Computed values

When Lu substituting for Sr in SrCaTe4 (P4/nbm) (25% Lu) is calculated with PBEsol+D3, the theoretical highest occupied to lowest unoccupied eigenvalue gap is 0.000 eV.